Computed values

H2 adsorbed on Si-terminated MnP-type RhSi(011) (axes b < a < c) by rev-vdW-DF2 → H-H bond length within the adsorbate 0.75 Å
H2(ads) on θ-CuAl2(001) (Al-term., 8.2 CH3/nm² preadsorbed), 1.46 nm² surface supercell by rev-vdW-DF2 → H-H bond length within the adsorbate 0.75 Å